Relaxed structures from a DFT study of these cases:
- an N dangling bond (backed by three Al) with Se in place of the N near the interface of Al2O3 on Al0.25Ga0.75N(0001)
- an N dangling bond (backed by three Al) near the interface of Al2O3 on Al0.25Ga0.75N(0001)

They can include metastable forms and reference structures, such as a clean host or a free molecule. Learned potentials proposed many of the starting structures, and made any amorphous part.

A periodic cell (Al71Ga56H3N74O79Se, charge +1, net moment 1 μB), relaxed in r2SCAN:
284
Lattice="11.4785 0 0 -0.4415 11.47 0 -0.3357 -0.4538 23.5157" pbc="T T T"
N 3.424 0.917 0.027
N 2.523 4.012 0.128
N 10.956 4.816 0.101
N 7.848 5.472 0.071
N 0.819 10.087 0.059
N 0.346 1.692 0.207
N 8.785 2.446 0.172
N 4.692 6.312 0.212
N 6.943 8.519 0.177
N 3.904 9.296 0.247
N 1.716 7.079 0.274
N 10.04 7.846 0.306
N 9.187 10.905 0.336
N 5.588 3.238 0.488
Al 5.015 1.492 0.847
Ga 2.138 2.2 0.751
Ga 10.518 3.048 0.766
Ga 7.45 3.736 0.779
Ga 4.241 4.562 0.84
Ga 1.203 5.271 0.81
Ga 9.575 6.014 0.803
Ga 6.548 6.72 0.794
Ga 0.345 8.357 0.848
Ga 2.558 10.62 0.768
Ga 11.005 11.331 0.819
Al 8.477 0.768 0.924
Al 3.445 7.571 0.855
Ga 8.673 9.084 0.898
Al 5.633 9.655 0.871
N 5.15 1.378 2.731
N 2.15 2.174 2.718
N 10.525 2.976 2.718
N 7.416 3.724 2.748
N 6.519 6.785 2.746
N 3.389 7.557 2.741
N 5.659 9.868 2.735
N 2.55 10.669 2.728
N 8.265 0.685 2.771
N 4.3 4.502 2.778
N 1.235 5.306 2.761
N 9.611 6.015 2.76
N 0.39 8.306 2.79
N 8.725 9.087 2.814
N 10.96 11.373 2.761
Al 6.516 0.164 3.326
Al 3.417 0.922 3.381
Ga 0.363 1.698 3.378
Ga 8.757 2.473 3.399
Ga 5.639 3.198 3.354
Ga 2.526 3.977 3.379
Ga 10.947 4.754 3.398
Ga 7.841 5.513 3.39
Ga 4.75 6.301 3.386
Al 1.675 7.046 3.387
Ga 10.07 7.805 3.39
Ga 6.961 8.567 3.418
Ga 3.86 9.362 3.363
Ga 0.809 10.108 3.41
Ga 9.181 10.876 3.411
N 6.528 0.17 5.229
N 3.398 0.892 5.278
N 0.313 1.72 5.327
N 8.79 2.471 5.338
N 5.646 3.212 5.297
N 2.54 3.975 5.317
N 7.814 5.545 5.33
N 4.796 6.316 5.329
N 1.663 7.034 5.279
N 10.036 7.835 5.336
N 3.84 9.386 5.305
N 10.928 4.705 5.35
N 6.992 8.558 5.36
N 0.828 10.122 5.35
N 9.177 10.832 5.353
Ga 8.287 0.67 5.936
Ga 5.181 1.419 5.908
Ga 7.419 3.732 5.935
Ga 4.319 4.505 5.907
Ga 9.61 6.026 5.938
Al 6.533 6.806 5.927
Ga 3.425 7.581 5.929
Ga 0.346 8.324 5.948
Al 8.738 9.081 5.942
Ga 5.636 9.865 5.921
Al 2.55 10.626 5.942
Ga -0.086 -0.086 5.975
Ga 2.096 2.189 5.969
Al 10.511 2.958 5.968
Ga 1.221 5.258 5.968
N 4.274 4.493 7.84
N 6.538 6.807 7.805
N 8.757 9.095 7.832
N 2.57 10.602 7.834
N -0.055 -0.054 7.926
N 8.289 0.701 7.888
N 5.167 1.439 7.854
N 2.062 2.225 7.935
N 10.505 2.903 7.87
N 7.445 3.697 7.879
N 1.255 5.225 7.935
N 9.623 6.011 7.872
N 3.433 7.622 7.873
N 0.35 8.313 7.89
N 5.589 9.872 7.864
Ga 5.633 3.231 8.442
Ga 4.761 6.299 8.418
Ga 6.967 8.617 8.449
Ga 6.508 0.187 8.509
Ga 3.402 0.918 8.515
Al 8.755 2.444 8.47
Al 2.577 3.968 8.487
Ga 10.911 4.719 8.516
Ga 7.844 5.523 8.476
Ga 1.681 7.053 8.516
Ga 10.061 7.793 8.515
Al 3.86 9.375 8.477
Ga 0.81 10.092 8.544
Ga 9.198 10.881 8.508
Al 0.335 1.684 8.552
N 4.77 6.28 10.331
N 8.784 2.462 10.35
N 5.611 3.266 10.374
N 2.659 3.978 10.393
N 7.817 5.535 10.419
N 6.941 8.694 10.379
N 3.859 9.411 10.368
N 6.467 0.2 10.467
N 3.374 0.887 10.481
N 0.308 1.678 10.495
N 10.883 4.695 10.482
N 1.695 7.029 10.484
N 10.066 7.761 10.456
N 0.851 10.044 10.503
N 9.216 10.882 10.451
Ga 7.413 3.713 10.912
Ga 1.242 5.199 10.89
Ga 5.131 1.509 11.025
Al 10.466 2.927 11.042
Al 4.391 4.562 10.976
Ga 6.504 6.86 10.959
Ga 3.497 7.596 10.976
Ga 8.749 9.106 11.005
Al 5.599 9.903 10.991
Ga 8.284 0.681 11.069
Ga 2.089 2.225 11.061
Ga 0.343 8.258 11.147
Al 2.555 10.595 11.106
Ga -0.059 -0.186 11.188
Ga 9.547 6.011 11.168
H 8.316 0.693 12.603
O 7.352 3.364 12.745
O 4.768 4.772 12.726
O 1.181 4.991 12.721
O 6.592 7.334 12.725
O 5.334 9.897 12.728
O 4.745 2.02 12.842
O 3.865 7.466 12.779
O 9.061 8.958 12.826
O 10.421 2.972 12.866
O 2.586 10.774 12.897
O 1.872 2.419 12.983
O 9.015 6.115 12.993
O 0.239 7.88 13.045
O -0.253 10.724 12.991
Al 5.702 3.393 13.6
Al 8.148 7.64 13.552
Al 8.78 2.84 13.729
Al 0.525 3.563 13.659
Al 5.312 8.283 13.69
Al 3.99 6.013 13.797
Al 0.849 6.38 13.774
Al 4.162 10.729 13.819
Al 10.567 9.181 13.948
Al 3.326 2.167 13.966
Al 1.14 11.154 14.173
O 8.693 1.283 14.624
O -0.35 5.362 14.593
O 2.407 6.173 14.658
O 6.96 8.562 14.749
O 5.56 0.388 14.802
O 4.131 3.577 14.788
Al 9.352 5.71 14.764
O 5.1 6.762 14.914
O 4.229 9.302 14.857
O 3.108 0.679 14.967
O 9.044 3.952 15.031
O 9.622 7.605 14.979
O 0.432 0.801 15.057
O 6.678 2.912 15.075
O 0.756 9.657 15.121
O 9.472 10.185 15.122
Al 10.161 0.435 15.255
Al 7.048 1.09 15.432
O 0.852 3.355 15.398
O 7.55 5.87 15.461
Al 7.995 9.542 15.842
Al 6.511 7.226 15.988
Al 7.523 4.155 16.12
Al 4.524 0.741 16.314
Al -0.122 4.742 16.323
Al 2.343 6.356 16.421
O 7.266 11.012 16.413
Al 0.521 1.933 16.524
Al 4.348 3.886 16.52
Al 4.022 9.031 16.544
O 2.505 8.104 16.746
O 10.295 1.269 16.787
O 9.743 5.691 16.811
Al 0.993 9.135 16.771
O 0.735 6.129 16.901
Al 9.654 7.477 16.888
O 6.138 1.337 17.037
O 3.799 2.275 17.017
O 7.987 8.158 16.972
O 5.933 4.503 17.106
O 5.314 7.96 17.199
O 3.261 5.104 17.273
O 10.813 8.783 17.294
O 3.941 10.669 17.289
O -0.224 3.406 17.545
O 8.466 3.712 17.643
Al 7.148 0.281 17.933
Al 9.586 2.389 17.944
O 1.512 1.319 17.96
O 1.576 9.835 18.365
Al 9.073 5.258 18.541
Al 3.1 2.192 18.611
O 8.451 1.131 18.666
Al 5.898 4.638 18.884
O 9.717 7.114 18.859
Al 5.056 7.6 18.913
Al 10.272 9.216 18.96
Al 1.503 -0.082 19.118
O 8.673 10.036 19.148
O 5.891 10.695 19.104
O 2.087 3.577 19.185
Al 2.928 5.212 19.206
O 3.732 8.727 19.24
Al 4.052 10.578 19.196
O -0.643 10.934 19.195
O 4.787 3.266 19.317
Al 0.253 3.371 19.332
O 4.647 5.936 19.26
O 1.692 6.552 19.35
O 3.386 0.599 19.461
O 10.546 2.06 19.476
O 10.628 4.84 19.503
O 7.496 5.116 19.548
Al 1.943 8.36 19.509
Al 9.819 0.394 19.555
Al -0.178 6.578 19.672
Al 7.12 9.569 19.691
O 6.489 7.98 19.781
O 0.122 8.43 19.918
O 1.58 -0.313 21.026
Al 5.195 2.928 21.005
O 3.047 5.033 21.143
O 3.885 10.513 21.12
O 0.562 3.522 21.217
O 9.247 0.525 21.288
O 6.675 2.131 21.292
O 2.03 8.57 21.337
O 10.835 6.295 21.446
O 7.348 9.558 21.449
Al 3.193 0.408 21.544
O 3.546 2.265 21.493
O 8.935 3.764 21.459
O 5.74 4.651 21.452
Al 7.563 5.002 21.497
O 8.024 6.783 21.589
O 4.818 7.555 21.595
O 10.05 9.197 21.606
Al 0.477 9.521 21.619
Al 10.596 4.475 21.692
Al 6.639 7.941 21.727
Al 8.325 2.051 21.788
Al 2.257 3.567 21.76
Al 4.444 5.818 21.86
Al 3.652 8.916 21.889
Al 9.626 7.453 21.989
Al 8.768 10.387 22.03
H 0.014 1.216 22.7
H 1.343 6.652 22.769
Se 6.223 -0.261 23.225

A periodic cell (Al71Ga56H3N74O79Se, charge +1, net moment 1 μB), relaxed in r2SCAN:
284
Lattice="11.4785 0 0 -0.4415 11.47 0 -0.3357 -0.4538 23.5157" pbc="T T T"
N 3.418 0.911 0.021
N 5.556 3.251 0.061
N 2.518 4.013 0.127
N 10.962 4.825 0.108
N 7.852 5.478 0.071
N 0.821 10.088 0.064
N 0.335 1.696 0.204
N 8.779 2.457 0.16
N 4.7 6.314 0.209
N 6.946 8.528 0.179
N 1.718 7.081 0.279
N 10.043 7.847 0.317
N 3.902 9.293 0.255
N 9.185 10.907 0.334
Ga 2.132 2.204 0.733
Ga 7.352 3.72 0.695
Al 5.015 1.604 0.752
Ga 10.503 3.06 0.758
Ga 4.288 4.521 0.779
Ga 1.212 5.274 0.811
Ga 9.57 6.011 0.803
Ga 6.545 6.722 0.783
Ga 2.565 10.629 0.766
Ga 11.005 11.334 0.813
Al 8.477 0.78 0.909
Al 3.45 7.564 0.854
Ga 0.349 8.36 0.85
Ga 8.674 9.088 0.897
Al 5.628 9.662 0.869
N 5.153 1.411 2.665
N 2.145 2.178 2.708
N 10.521 2.982 2.715
N 7.397 3.726 2.697
N 4.308 4.499 2.736
N 6.521 6.792 2.74
N 3.391 7.558 2.742
N 5.658 9.875 2.734
N 2.554 10.672 2.728
N 8.266 0.692 2.76
N 1.238 5.31 2.764
N 9.613 6.018 2.763
N 0.392 8.311 2.796
N 8.726 9.092 2.816
N 10.96 11.378 2.759
Al 6.507 0.184 3.294
Al 3.429 0.934 3.348
Ga 5.638 3.207 3.331
Ga 0.362 1.703 3.369
Ga 8.742 2.49 3.371
Ga 2.54 3.98 3.356
Ga 10.951 4.756 3.393
Ga 7.837 5.503 3.364
Ga 4.751 6.291 3.365
Al 1.678 7.049 3.387
Ga 10.071 7.808 3.386
Ga 6.961 8.572 3.411
Ga 3.861 9.364 3.357
Ga 0.812 10.115 3.406
Ga 9.179 10.885 3.402
N 6.523 0.179 5.209
N 3.405 0.898 5.258
N 0.314 1.723 5.323
N 8.787 2.478 5.322
N 5.647 3.215 5.282
N 2.544 3.978 5.303
N 10.93 4.708 5.349
N 7.815 5.544 5.316
N 4.797 6.315 5.316
N 1.665 7.037 5.282
N 10.037 7.838 5.336
N 3.841 9.388 5.302
N 0.828 10.126 5.35
N 9.176 10.838 5.35
N 6.992 8.562 5.357
Ga 8.282 0.679 5.92
Ga 5.18 1.426 5.897
Ga 7.417 3.735 5.925
Ga 4.319 4.509 5.898
Ga 9.608 6.028 5.929
Al 6.532 6.807 5.915
Ga 3.429 7.583 5.923
Ga 0.347 8.328 5.946
Al 8.737 9.086 5.936
Ga 5.636 9.874 5.909
Al 2.553 10.633 5.933
Ga -0.086 -0.081 5.969
Ga 2.1 2.193 5.955
Al 10.508 2.96 5.96
Ga 1.223 5.259 5.962
N 5.168 1.441 7.847
N 4.276 4.493 7.834
N 6.54 6.805 7.799
N 8.76 9.095 7.83
N 2.573 10.605 7.829
N -0.052 -0.053 7.925
N 8.29 0.702 7.88
N 2.064 2.226 7.927
N 10.504 2.902 7.867
N 7.446 3.697 7.874
N 1.257 5.224 7.931
N 9.623 6.011 7.868
N 3.438 7.622 7.87
N 0.353 8.314 7.891
N 5.592 9.875 7.858
Ga 5.634 3.231 8.442
Ga 4.764 6.297 8.418
Ga 6.968 8.615 8.444
Ga 6.507 0.19 8.502
Ga 3.403 0.92 8.515
Al 8.755 2.445 8.466
Al 2.579 3.967 8.486
Ga 10.913 4.718 8.515
Ga 7.846 5.521 8.475
Ga 1.685 7.051 8.514
Ga 10.064 7.79 8.515
Al 3.863 9.376 8.475
Ga 0.815 10.092 8.544
Ga 9.2 10.882 8.5
Al 0.338 1.687 8.551
N 4.774 6.276 10.333
N 8.783 2.456 10.352
N 5.61 3.266 10.374
N 2.661 3.977 10.392
N 7.819 5.53 10.419
N 6.945 8.693 10.375
N 3.863 9.412 10.368
N 9.224 10.876 10.448
N 6.469 0.202 10.466
N 3.374 0.888 10.482
N 0.31 1.678 10.496
N 10.882 4.692 10.481
N 1.7 7.027 10.482
N 10.07 7.754 10.458
N 0.858 10.041 10.505
Ga 7.41 3.711 10.921
Ga 1.243 5.198 10.895
Ga 5.127 1.513 11.036
Al 4.39 4.559 10.988
Ga 6.509 6.859 10.964
Ga 3.502 7.596 10.979
Ga 8.752 9.101 11.008
Al 5.602 9.902 10.995
Ga 8.285 0.678 11.055
Ga 2.091 2.228 11.073
Al 10.466 2.925 11.051
Al 2.561 10.597 11.116
Ga -0.051 -0.184 11.192
Ga 9.547 6.004 11.182
Ga 0.347 8.255 11.154
H 8.337 0.64 12.599
O 7.344 3.349 12.749
O 4.759 4.764 12.741
O 1.177 4.991 12.72
O 6.608 7.338 12.725
O 5.346 9.901 12.731
O 4.737 2.023 12.849
O 3.88 7.471 12.777
O 9.075 8.953 12.824
O 10.412 2.973 12.872
O 2.598 10.783 12.908
O 1.872 2.423 12.988
O 9.01 6.097 13.006
O 0.241 7.872 13.047
O -0.241 10.727 12.989
Al 5.697 3.385 13.627
Al 8.165 7.638 13.563
Al 8.769 2.847 13.749
Al 0.516 3.57 13.674
Al 5.329 8.283 13.699
Al 3.995 6.021 13.802
Al 0.845 6.372 13.786
Al 4.175 10.728 13.832
Al 3.319 2.17 13.988
Al 10.583 9.186 13.955
Al 1.146 11.161 14.188
O 8.686 1.263 14.597
O -0.356 5.338 14.588
O 2.412 6.168 14.654
O 5.547 0.398 14.816
O 4.146 3.554 14.828
Al 9.342 5.693 14.796
O 6.972 8.555 14.753
O 5.111 6.763 14.913
O 4.247 9.298 14.863
O 3.096 0.694 14.996
O 9.61 7.592 14.981
O 0.437 0.801 15.058
O 6.69 2.905 15.087
O 9.035 3.94 15.056
O 0.753 9.65 15.113
O 9.477 10.186 15.117
Al 10.167 0.439 15.252
Al 7.046 1.079 15.442
O 0.871 3.353 15.404
O 7.532 5.845 15.509
Al 8.004 9.54 15.847
Al 6.517 7.225 16.006
Al 7.502 4.136 16.175
Al -0.111 4.739 16.33
Al 4.513 0.755 16.352
Al 2.354 6.355 16.422
O 7.269 11.009 16.413
Al 0.547 1.932 16.547
Al 4.348 3.875 16.57
Al 4.032 9.029 16.554
O 2.515 8.104 16.73
O 10.296 1.287 16.77
O 9.75 5.683 16.808
Al 0.996 9.12 16.765
O 0.734 6.15 16.87
Al 9.655 7.466 16.902
O 6.147 1.332 17.045
O 7.991 8.16 16.978
O 3.817 2.278 17.11
O 5.928 4.434 17.21
O 5.315 7.945 17.209
O 3.262 5.114 17.286
O 10.812 8.777 17.282
O 3.952 10.662 17.296
O -0.212 3.411 17.55
O 8.482 3.704 17.664
Al 7.153 0.276 17.944
Al 9.598 2.384 17.95
O 1.511 1.337 17.984
O 1.573 9.82 18.354
Al 9.078 5.247 18.553
O 8.472 1.111 18.656
Al 3.24 2.238 18.775
O 9.721 7.105 18.852
Al 5.057 7.571 18.922
Al 10.286 9.225 18.947
Al 5.885 4.551 19.025
Al 1.516 -0.074 19.091
O 5.9 10.679 19.105
O 2.096 3.593 19.214
Al 2.92 5.22 19.234
O 3.734 8.713 19.241
O 8.684 10.022 19.16
Al 4.064 10.562 19.207
O -0.636 10.936 19.162
Al 0.269 3.359 19.332
O 4.639 5.914 19.297
O 1.684 6.558 19.345
O 3.386 0.55 19.461
O 10.545 2.062 19.481
O 4.772 3.207 19.515
O 10.643 4.842 19.506
Al 1.942 8.362 19.509
Al 9.835 0.39 19.554
O 7.52 5.109 19.565
Al -0.179 6.579 19.675
Al 7.128 9.554 19.687
O 6.493 7.968 19.785
O 0.117 8.433 19.919
O 1.557 -0.338 21.014
O 3.882 10.502 21.134
O 6.744 2.142 21.214
O 0.542 3.512 21.224
O 3.03 5.046 21.179
O 9.281 0.522 21.29
O 2.026 8.557 21.341
O 3.412 2.215 21.449
Al 5.204 2.902 21.374
O 5.775 4.714 21.431
O 7.344 9.564 21.449
Al 3.154 0.388 21.526
O 8.96 3.782 21.469
Al 7.586 5.017 21.486
O 10.844 6.305 21.452
O 8.039 6.8 21.595
O 4.821 7.57 21.601
O 10.054 9.196 21.62
Al 0.473 9.513 21.615
Al 2.231 3.56 21.749
Al 10.605 4.487 21.69
Al 6.641 7.942 21.724
Al 8.361 2.061 21.764
Al 4.449 5.832 21.848
Al 3.645 8.911 21.895
Al 9.635 7.458 21.998
Al 8.771 10.387 22.024
H -0.003 1.222 22.698
H 1.347 6.652 22.773
Se 6.225 -0.264 23.217

A periodic cell (Al71Ga56H3N74O79Se, charge +2), relaxed in r2SCAN:
284
Lattice="11.4785 0 0 -0.4415 11.47 0 -0.3357 -0.4538 23.5157" pbc="T T T"
N 3.414 0.913 0.023
N 5.557 3.25 0.09
N 2.516 4.014 0.125
N 10.957 4.827 0.106
N 7.849 5.48 0.079
N 0.817 10.09 0.064
N 0.331 1.698 0.205
N 8.774 2.461 0.164
N 4.697 6.314 0.21
N 6.943 8.53 0.182
N 1.713 7.083 0.278
N 10.039 7.849 0.319
N 3.897 9.295 0.254
N 9.18 10.91 0.336
Ga 2.127 2.207 0.731
Ga 7.348 3.722 0.7
Al 5.006 1.604 0.761
Ga 10.499 3.063 0.757
Ga 4.281 4.524 0.778
Ga 1.206 5.277 0.807
Ga 9.567 6.016 0.802
Ga 6.539 6.725 0.784
Ga 0.345 8.363 0.849
Ga 2.56 10.629 0.765
Ga 11 11.336 0.812
Al 8.472 0.783 0.912
Al 3.445 7.567 0.852
Ga 8.67 9.092 0.897
Al 5.621 9.662 0.87
N 5.152 1.409 2.672
N 2.143 2.179 2.708
N 10.519 2.983 2.717
N 7.396 3.727 2.706
N 4.306 4.5 2.737
N 6.52 6.793 2.743
N 3.39 7.559 2.742
N 5.656 9.875 2.736
N 2.551 10.672 2.729
N 8.264 0.693 2.764
N 1.236 5.311 2.762
N 9.612 6.019 2.765
N 0.391 8.312 2.796
N 8.725 9.092 2.817
N 10.958 11.379 2.759
Al 6.505 0.183 3.297
Al 3.425 0.932 3.35
Ga 5.635 3.206 3.331
Ga 0.36 1.703 3.37
Ga 8.742 2.489 3.374
Ga 2.536 3.979 3.354
Ga 10.951 4.756 3.393
Ga 7.838 5.505 3.366
Ga 4.749 6.292 3.363
Al 1.676 7.049 3.385
Ga 10.071 7.81 3.386
Ga 6.96 8.574 3.412
Ga 3.859 9.364 3.357
Ga 0.81 10.115 3.405
Ga 9.178 10.886 3.402
N 6.523 0.179 5.213
N 3.404 0.898 5.259
N 0.313 1.723 5.324
N 8.786 2.477 5.325
N 5.646 3.214 5.283
N 2.543 3.978 5.301
N 10.93 4.708 5.35
N 7.815 5.543 5.317
N 4.796 6.314 5.315
N 1.664 7.037 5.281
N 10.037 7.838 5.338
N 3.841 9.387 5.303
N 6.991 8.562 5.359
N 0.827 10.126 5.35
N 9.175 10.838 5.351
Ga 8.281 0.678 5.92
Ga 5.178 1.425 5.898
Ga 7.416 3.736 5.926
Ga 4.317 4.51 5.897
Ga 9.607 6.029 5.931
Al 6.53 6.807 5.914
Ga 3.427 7.583 5.922
Ga 0.346 8.329 5.947
Al 8.735 9.087 5.935
Ga 5.634 9.873 5.909
Al 2.551 10.633 5.934
Ga -0.087 -0.08 5.969
Ga 2.099 2.193 5.957
Al 10.508 2.96 5.962
Ga 1.223 5.26 5.963
N 5.171 1.438 7.847
N 4.278 4.49 7.832
N 6.542 6.802 7.799
N 8.763 9.092 7.833
N 2.574 10.603 7.829
N -0.05 -0.056 7.927
N 8.293 0.698 7.881
N 2.067 2.224 7.926
N 10.506 2.901 7.869
N 7.448 3.694 7.875
N 1.259 5.222 7.93
N 9.625 6.009 7.869
N 3.44 7.619 7.868
N 0.356 8.312 7.891
N 5.596 9.873 7.859
Ga 5.635 3.228 8.442
Ga 4.766 6.293 8.419
Ga 6.969 8.611 8.446
Ga 6.509 0.188 8.5
Ga 3.404 0.917 8.517
Al 8.758 2.442 8.466
Al 2.581 3.963 8.488
Ga 10.916 4.715 8.518
Ga 7.848 5.519 8.477
Ga 1.688 7.048 8.515
Ga 10.068 7.788 8.518
Al 3.864 9.373 8.476
Ga 0.818 10.089 8.547
Ga 9.203 10.88 8.499
Al 0.342 1.685 8.554
N 4.778 6.273 10.331
N 8.785 2.448 10.355
N 5.613 3.263 10.371
N 2.664 3.975 10.391
N 7.823 5.526 10.419
N 6.95 8.689 10.375
N 3.867 9.409 10.367
N 6.474 0.2 10.467
N 3.377 0.885 10.481
N 0.314 1.675 10.496
N 10.885 4.689 10.481
N 1.705 7.025 10.48
N 10.075 7.749 10.459
N 0.861 10.037 10.506
N 9.232 10.87 10.45
Ga 7.41 3.708 10.92
Ga 1.246 5.196 10.898
Ga 8.286 0.674 11.044
Ga 5.127 1.512 11.038
Al 4.393 4.557 10.991
Ga 6.511 6.855 10.968
Ga 3.505 7.596 10.982
Ga 8.754 9.096 11.012
Al 5.604 9.898 10.998
Ga 2.094 2.226 11.078
Al 10.471 2.923 11.055
Al 2.565 10.595 11.119
Ga -0.044 -0.185 11.198
Ga 9.55 6 11.189
Ga 0.352 8.253 11.16
H 8.362 0.595 12.597
O 7.348 3.34 12.743
O 4.769 4.764 12.739
O 1.183 4.992 12.72
O 6.612 7.339 12.725
O 5.348 9.901 12.732
O 4.738 2.023 12.845
O 3.886 7.467 12.776
O 9.081 8.947 12.823
O 10.414 2.974 12.872
O 2.599 10.777 12.906
O 1.873 2.424 12.988
O 9.013 6.093 13.007
O 0.246 7.869 13.046
O -0.239 10.726 12.989
Al 5.7 3.382 13.626
Al 8.168 7.634 13.569
Al 0.518 3.575 13.677
Al 5.332 8.284 13.703
Al 8.772 2.854 13.75
Al 4.002 6.018 13.804
Al 0.852 6.371 13.79
Al 4.174 10.728 13.833
Al 3.321 2.169 13.988
Al 10.589 9.179 13.964
Al 1.151 11.156 14.19
O 8.688 1.253 14.567
O -0.35 5.333 14.585
O 2.42 6.167 14.655
O 5.551 0.398 14.811
O 4.151 3.554 14.822
Al 9.349 5.692 14.8
O 6.975 8.557 14.752
O 5.117 6.764 14.913
O 4.248 9.298 14.863
O 3.103 0.686 14.989
O 9.618 7.593 14.979
O 0.442 0.796 15.062
O 6.701 2.904 15.08
O 9.042 3.938 15.06
O 0.752 9.643 15.111
O 9.479 10.185 15.113
Al 10.17 0.438 15.244
Al 7.049 1.078 15.437
O 0.875 3.352 15.406
O 7.539 5.849 15.503
Al 8.005 9.543 15.848
Al 6.52 7.226 16.007
Al 7.505 4.138 16.172
Al 4.518 0.754 16.348
Al -0.106 4.74 16.331
Al 2.357 6.358 16.422
O 7.276 11.017 16.411
Al 0.544 1.934 16.545
Al 4.345 3.877 16.564
Al 4.034 9.031 16.554
O 2.518 8.106 16.733
O 10.286 1.3 16.756
O 9.754 5.684 16.805
Al 0.997 9.118 16.766
O 0.736 6.155 16.864
Al 9.658 7.467 16.904
O 6.148 1.336 17.039
O 7.994 8.162 16.977
O 3.814 2.277 17.098
O 5.927 4.44 17.196
O 5.317 7.947 17.209
O 3.259 5.112 17.288
O 10.812 8.78 17.283
O 3.953 10.664 17.295
O -0.211 3.414 17.552
O 8.479 3.71 17.665
Al 7.152 0.281 17.941
Al 9.595 2.389 17.949
O 1.513 1.341 17.984
O 1.572 9.822 18.355
Al 9.077 5.251 18.552
O 8.469 1.116 18.658
Al 3.217 2.232 18.752
O 9.72 7.101 18.85
Al 5.057 7.575 18.923
Al 10.286 9.232 18.945
Al 5.883 4.559 19.005
Al 1.514 -0.074 19.093
O 5.899 10.686 19.104
O 2.094 3.592 19.22
Al 2.918 5.221 19.232
O 3.734 8.717 19.246
O 8.683 10.026 19.169
Al 4.063 10.566 19.205
O -0.638 10.943 19.159
Al 0.266 3.36 19.334
O 4.638 5.917 19.297
O 1.681 6.559 19.345
O 3.383 0.555 19.464
O 10.543 2.063 19.479
O 4.772 3.212 19.5
O 10.638 4.841 19.515
Al 1.94 8.364 19.509
Al 9.832 0.393 19.556
O 7.512 5.112 19.563
Al -0.181 6.583 19.677
Al 7.123 9.561 19.69
O 6.491 7.973 19.788
O 0.113 8.437 19.92
O 1.555 -0.335 21.015
O 3.883 10.506 21.137
O 6.731 2.134 21.227
O 0.538 3.51 21.227
O 3.028 5.048 21.178
O 9.276 0.527 21.294
Al 5.194 2.908 21.333
O 2.022 8.559 21.341
O 5.77 4.709 21.439
Al 3.154 0.391 21.521
O 3.421 2.221 21.457
O 8.949 3.783 21.47
Al 7.579 5.02 21.476
O 10.841 6.309 21.454
O 7.335 9.571 21.455
O 8.033 6.8 21.599
O 4.819 7.571 21.604
O 10.05 9.198 21.624
Al 0.469 9.514 21.612
Al 2.229 3.562 21.743
Al 10.598 4.49 21.679
Al 6.636 7.945 21.721
Al 8.355 2.063 21.765
Al 4.446 5.833 21.846
Al 3.642 8.913 21.891
Al 9.63 7.461 21.996
Al 8.768 10.39 22.023
H -0.008 1.225 22.698
H 1.342 6.657 22.772
Se 6.22 -0.262 23.217
